Within DFT (r2SCAN), Sr incorporated on the Sc sublattice (Sr$_{Sc}$) in half-Heusler ScPdSb (1 in 8) is found to have a lattice constant a of 6.407 Å, a mean distance from the doped site to its 4 nearest neighbours of 2.905 Å and a change in volume per atom of 3.109 %.

Within PBE+D3, AlGa$_3$O$_6$ [R3] (remark: doubtful: it includes the strain energy of another functional's geometry) is found to have an energy of mixing from Al2O3 and Ga2O3 in the R-3 structure of -3.885 meV/atom.

3R-MoS2 [R3m] was studied in DFT-LDA, where its formation energy equals -1.11 eV/atom. Experiment gives MoS2 (P63/mmc) a formation enthalpy of -64.96 kcal/mol.

La$_3$Ag$_2$Au$_2$Sn$_4$ [Imm2] was studied in DFT (PBEsol), where its density of states within about 0.4 eV of the Fermi level equals 0.305 states/eV per atom and its energy of mixing from La3Ag4Sn4 and La3Au4Sn4 in the C2/m structure equals -3.747 meV/atom.

MoRu [P-6m2] was studied in optB88-vdW, where its computed band gap equals 0.00 eV. Measurements on Mo0.5Ru0.5 (alloy) find a band gap of 0 eV (a metal, no gap).

Within HSEsol, a neutral Si vacancy (site 7 of 9) in GeSi3 [P3m1] (36-atom cell) (remark: doubtful: the moment doesn't fit the electron count, so bands are partly filled on this k-mesh) is found to have a computed gap between filled and empty levels of 0.000 eV, a net spin moment of the cell of 2.5 μB and a largest spin moment on one atom of 0.175 μB.

Within DFT (r2SCAN), Mn substituting for Au in Au [Im-3m] (1 in 32) is found to have a density of states within about 0.4 eV of the Fermi level of 0.407 states/eV per atom.

Within vdW-DF2, TiSiO$_4$ [P2] is found to have a computed widest gap near the Fermi level of 3.833 eV and a computed gap between filled and empty levels of 3.833 eV.

A (001) slab of MgO [Fm-3m] (6.3 Å film) was studied in DFT (PBE), where its electron affinity equals 1.66 eV. Measurements on MgO (rocksalt, Fm-3m) find an electron affinity of 0.85 eV (300 K).

Within DFT (r2SCAN), a neutral Cd monovacancy (V$_{Cd}$) in spinel Cd$_2$SnO$_4$ (28-atom cell, from the pure elements) is found to have a formation energy of 5.87 eV.

A neutral As vacancy (site 3 of 5) in Al6PAs5 [Cm] (24-atom cell, from the pure elements) was studied in DFT (r2SCAN) (remark: doubtful: it includes the strain energy of another functional's geometry), where its formation energy equals 4.23 eV.

TiNbGe$_4$ [F222] was studied in PET-OMat-S (machine-learned potential), where its bulk modulus equals 125 GPa.